intermediate in the aqueous oxidation of the Si-Si bond of SiF2-Si on an edge of a ten-atom cage cut from silicon and capped with H, as on a (100) face (a cluster model of silicon) by HO2⁻, 3 further explicit waters, etchant at 1 mol/L, multistep oxidation; at this point: adduct by B3LYP-D4/C-PCM -> Si–Si_LG distance (LG: leaving group) 2.357 Å, d(Si–O) of the new bond 1.800 Å, ∠(new ligand–central atom–leaving group) 96 °
tetragonal (P42/nmc) phase of ZrO2 doped with Mn on 9.38% of cation sites, with 4.69% of the O sites vacant for charge compensation, relaxed lattice parameters and positions (zero stress), one Zr29Mn3O61 SQS, no configurational averaging by DFT (r2SCAN) (remark: not checked against measurements; an electronic state is unsure) -> ε∞ (mean) 5.03
gas-phase dissociative electron attachment e⁻ + TeCl(NMe2) → Te(NMe2) + Cl⁻ by PBE0-D3(BJ)//ωB97X-D3(BJ) (remark: not checked against measurements) -> thermochemical threshold Eth(0 K) -0.78 eV
aluminium phosphide (AlP) in F-43m, No. 216, (111) intrinsic stacking fault, repeat distance 44 Å by DFT (r2SCAN) (remark: not checked against measurements; a shift away from the gap comes only from the repetition) -> calculated band gap reduction -0.015 eV, valence band maximum relative to that of the perfect crystal 0.024 eV, ΔEc relative to the perfect crystal (positive = higher in energy) 0.039 eV
gas-phase fragmentation of SiFBr2I⁺ to I⁺ and neutral SiFBr2 by ωB97M-V//ωB97X-D3(BJ) (remark: not checked against measurements) -> fragmentation energy at 0 K 3.53 eV
gaseous MoO(acac)2, name: bis(acetylacetonato)oxomolybdenum by ωB97X-D3(BJ) -> ZPE correction 6.290 eV
an adlayer of CN on Ru(10-15), 1.35 nm² cell by optB88-vdW//rev-vdW-DF2 (remark: lies above a mixture of thinner and denser layers in rev-vdW-DF2) -> average formation energy ΔE_form per adsorbed species at 10.3 adsorbates/nm², with gaseous CH4, NH3 and H2 as references 2.03 eV
hexafluoroacetylacetone (enol) adsorbed on W(110), with half a layer of O in threefold hollows (2×1), adsorbed without dissociation, 0.88/nm² by r2SCAN+rVV10 -> shortest bond from adsorbate O to surface W 2.12 Å, shortest bond from adsorbate C to surface W 2.38 Å, largest change in carbon-oxygen bond length on adsorption 0.179 Å, maximum adsorption-induced C–C bond length change 0.118 Å, largest change in oxygen-hydrogen bond length on adsorption -0.029 Å
SiHCl3 adsorbed on Si-terminated PtSi(011) (axes b < a < c) by r2SCAN+rVV10//rev-vdW-DF2 (remark: the same calculation in rev-vdW-DF2 missed its lab check) -> adsorption energy (negative values indicate binding) -0.42 eV, energy of formation from HCl(g), SiH4(g) and H2(g) -2.96 eV
Sb_2/m-HfO2(-111) (clean surface), lowest-energy 3D or upright configuration by r2SCAN+rVV10 (remark: the heaped form may be barely stable, or a saddle) -> r_min(Sb-Sb) within the cluster 2.49 Å, shortest distance to a surface O atom 2.58 Å, Bader charge transfer from the cluster to the support (positive when the cluster loses electrons) 0.03 e, total Hirshfeld spin moment of the cluster 0.0 μB, cluster–support adhesion energy, E_adh (gas-phase cluster fixed in the adsorbed geometry as reference, positive for binding) 0.54 eV
isolated Ne⁰–Au⁰ atom pair, lowest electronic state found, head-on collision, vs. center-of-mass energy by scalar-relativistic MP2 (remark: not checked against measurements) -> minimum internuclear distance at a collision energy of 1000 eV 0.528 Å, minimum internuclear distance at a collision energy of 3000 eV 0.3611 Å
a-In-Ga-Zn-O (In:Ga:Zn = 1:4:1) containing an H_i defect, 174-atom cell, configuration 5 by HISS + transition-state theory with r2SCAN prefactors (remark: a learned potential made the glass; the activation energy is too high, to judge by measurements; the highest saddle's energy is only estimated) -> log10 of the effective defect diffusivity in cm²/s at 300 °C, Fermi level at the conduction band minimum, including trapping at charge -1 -15.3
alpha-aluminum oxide, In(Al) defect, charge -1, spin 1/2, about C3 symmetry, nucleus: O with 4 Al at 1.86 to 1.99 Å, 3.12 Å from the atom with the most spin, mean of 3 alike by PBEsol on HSE06 geometries (remark: this charge is never the stable one) -> isotropic ¹⁷O hyperfine constant A_iso -30.2 MHz, anisotropic ¹⁷O hyperfine coupling constant b (A∥ = a + 2b) -1.51 MHz, ¹⁷O quadrupole coupling constant 2.04 MHz, net spin within the atom's Voronoi cell 0.024 electrons
La on Ti's site in a stack of monoclinic HfO2(001) between Ti3AlC(001) electrodes, in the electrode's outer plane at interface 1, at a site bonded to 4 Al + 1 C + 1 O, 7.5×10¹³ per cm² by DFT-PBEsol (remark: one site in one model) -> Bader charge of the La atom 1.08 e
NiAl (CsCl prototype) with Al replaced by Ni at the Σ5 [001](310) STGB, 1.29 solute atoms/nm² by DFT (r2SCAN) (remark: not checked against measurements) -> segregation energy relative to the equivalent site in bulk NiAl (negative if bound), most stable site -0.61 eV
gaseous Rh(CO)(NMe3), name: carbonyl(trimethylamine)rhodium by ωB97M-V//ωB97X-D3(BJ) (remark: not checked against measurements) -> adiabatic electron affinity EA_ad 0.48 eV
clean TiN (100) facet, reaction [C4H4N]* + Ru(tmm)(CO)3 → [C4H4N]Ru(tmm)(CO)2* + CO (Ru(tmm)(CO)3 = tricarbonyl(trimethylenemethane)ruthenium) at a full inhibitor layer of pyrrole (bound by pyrrole → C4H4N* + ½ H2; 3.9 per nm²), less one molecule per cell,, A = 1.78 nm² per cell by r2SCAN+rVV10 (remark: an unconfirmed saddle) -> reacting Ru–N bond distance at the saddle point 2.75 Å, reacting Ru–C bond distance at the saddle point 2.81 Å
amorphous In-Zn oxide (In:Zn = 1:1), metal with a share of the trapped electrons at interstitial H (charge -1; with two electrons trapped on metals) by LAK ΔSCF on r2SCAN geometries (remark: not checked against measurements; a learned potential made the glass; without the cell's charged background, about 0.2 eV higher per unit of positive charge; some sites may ionize in a larger cell; most sites include a lasting rearrangement of the glass; most sites are probably less stable than at charge +1) -> ΔEB(Zn 2p) relative to the Zn average in the defect-free film (mean of 6 sites where the atom is Zn) -0.08 eV, lowest Zn 2p binding energy shift among 6 Zn sites with respect to the Zn average in the defect-free film -0.47 eV, Zn 2p chemical shift with respect to the average Zn 2p binding energy in the defect-free film, highest of 6 sites where that atom is zinc 0.17 eV
aqueous-phase scission of the yttrium–oxygen bond in Y(OH)2(H2O)-OY(OH)2(H2O) (a molecular model for Y2O3) by the F⁻ ion, 3 extra explicit H2O, [etchant] = 1 M, incoming ligand coordinates to the metal first by B3LYP-D4/C-PCM (remark: this method missed its lab check; the metal has fewer neighbors than in many solids, so may react far more easily than its film; the metal may hold too few waters; ωB97M-V's barriers on metals are below measured ones; forms with a further bridge, which can be much lower, were left out) -> rise in G at 25 °C evaluated between the same two points as the ωB97M-V barrier 61.6 kJ mol⁻¹
Si(100)-(2×1)-H with singly H-terminated dimer atoms, reaction Si-H* + MoO2Cl2 → Si-MoO2Cl* + HCl (ligand exchange on a hydrogen-ended surface), A = 1.18 nm² per surface cell by HSE06-D3(BJ)//r2SCAN+rVV10 (remark: not checked against measurements) -> energy of adsorption before reaction, with negative values for bound states -0.64 eV, reaction energy with both reactants and products at infinite separation 0.31 eV, reaction energy from separated reactants to adsorbed products, before desorption 0.07 eV, desorption energy of the gas-phase product 0.24 eV
gaseous TaCl4(NMe2)⁺, doublet, cation of: tetrachloro(dimethylamido)tantalum by ωB97X-D3(BJ) -> largest Cl–Ta–N bond angle 125 °
gas-phase dissociative electron attachment e⁻ + Si(OH)3(OEt) → Si(OH)2(OEt) + OH⁻ by B2GP-PLYP-D3(BJ)//ωB97X-D3(BJ) (remark: not checked against measurements) -> thermochemical threshold Eth(0 K) 4.08 eV
initially bare (10-10)-oriented AlN after a surface uptake of 9.7 × 10¹⁴ HF/cm², surface area of 0.93 nm² per cell by r2SCAN+rVV10 (remark: a rebuilt layer, which a real surface needn't reach) -> mean Bader charge of added H bonded to 1 N 0.43 e, average H-N distance for added H with 1 bonded N neighbors 1.023 Å
cubic Y2O3 in Ia-3, Al on Y's site next to Si on Y's site, charge -1, C1 symmetry, atom: the defect's Si, with 3 O as neighbours by DFT (r2SCAN) (remark: the structure may be metastable in r2SCAN) -> largest wavenumber from the one-atom partial Hessian (rest of the lattice frozen) 468 cm⁻¹, ν̃_E (intermediate-stiffness axis, all other atoms fixed) 401 cm⁻¹, lowest principal Einstein frequency of the atom with the rest of the lattice held fixed 353 cm⁻¹
anatase TiO2 co-doped with 1 Ga and 1 P on Ti sites per 16 formula units, lowest in energy of the arrangements tried, cell shape and volume relaxed, space group P1, parent anatase cell axes with a ≤ b by DFT (LDA) (remark: not checked against measurements; includes local shifts around the defects) -> avg. Ti polar shift ∥ a 0.007 Å, avg. Ti polar shift ∥ b 0.006 Å, average polar shift of Ti in the c direction 0.013 Å
clean Si(001)-2×1, strained by +3.0% in its plane, with its top layer of P, reaction 2 P (top layer) → P2(g) + a dimer vacancy (desorption of a group V dimer) at the two atoms of one dimer (bare P and bare P), 2.51 nm² cell by RPBE//r2SCAN+rVV10 (remark: not checked against measurements; for the first to leave a perfect terrace) -> ΔE to the non-interacting products (reaction energy) 4.46 eV
dangling bond on a Si atom with two Si-Ge bonds and one Si-Si bond near the interface of a HfO2/SiO2 gate stack on Si0.75Ge0.25(001) pseudomorphically strained to Si, 0.6 Å into the Si0.75Ge0.25 from interface 4, the lower (001) face of Si0.75Ge0.25 against SiO2, total charge 0, reaction: Si• + H2 → Si-H + H by r2SCAN+rVV10 (remark: one path at one site in one model; the released atom ends up bonded, not free; an end point may not be fully relaxed; the path dips below its end; the same calculation in HSE06 missed its lab check) -> barrier height for the reverse reaction 0.40 eV, energy of reaction (final minus initial state) 0.57 eV
isolated Cu adatom on Ta(110) with 25% Au in the top layer by r2SCAN+rVV10 (remark: the added element's arrangement is assumed) -> d_min(adatom–Ta) at the lowest-energy adsorption site 2.54 Å, had at the global-minimum site (zero at the clean surface's outermost atom) 1.69 Å, Bader charge q in the most favorable site -0.32 e, adatom local spin magnetic moment, magnitude, by Hirshfeld analysis at the energetically most favourable site 0.00 μB
cubic boron arsenide, V(B) defect, energetically preferred configuration in each charge state by DFT (r2SCAN) (remark: the spin is unsure; not checked against measurements) -> Ω_rel at q = 0 -0.4 Å3, rate of change of formation energy with (001) in-plane biaxial tensile strain at charge 0 5 meV/%, formation energy change per unit tensile strain under [110] uniaxial stress, defect charge 0 3 meV/%
amorphous Ga-Zn oxide (Ga:Zn = 5:1), O atom (bonded to 3 Ga; 3.76 Å from the defect) at an O vacancy (charge +2; the missing O was bonded to 4 Ga; nearest metals Ga at 1.9 Å, Ga at 2.1 Å, Ga at 2.2 Å, Ga at 2.4 Å and Ga at 3.6 Å) by DFT (r2SCAN) (remark: not checked against measurements; a learned potential made the glass; without the cell's charged background, about 0.2 eV higher per unit of positive charge; with the core hole its sign may differ) -> initial-state ΔBE(O 1s) vs. the O mean in the defect-free film -0.72 eV, initial-state chemical shift of the O 1s XPS binding energy from the same atom's defect-free value -0.46 eV
O vacancy near the amorphous HfO2/amorphous InGaZnO4 interface, mixed Ga/Hf/Zn coordination (1/2/1), 0.8 Å inside a-HfO2 from interface 1 by TASK (remark: one site in one model; a metastable level in HSE06; includes a wider rearrangement of the stack; not converged with the cell's size; the same calculation in HSE06 missed its lab check) -> Et − Ev (+1/0), a-InGaZnO4 2.18 eV
polar orthorhombic ZrO2 whose cation sites are 6.25% Al and 3.12% Ce, with 1.56% of the O sites vacant to compensate, fully relaxed, one Zr29Al2CeO63 SQS, uniform shift-across (SA) switching path through Pbcm, O passing through the cation planes by HSE06 on r2SCAN+rVV10 geometries (remark: not checked against measurements) -> transition-state energy for polarization switching, relative to the initial polar state 167.7 meV per formula unit